First-principles data

1. aqueous [ZrF(H2O)7]³⁺, dodecahedral, singlet: ωB97M-V/SMD//B3LYP-D4 with no outer waters Zr-F bond order (Wiberg) 0.77, lowest Zr–OH2 Wiberg bond index 0.33, maximum Zr–OH₂ Wiberg bond index 0.42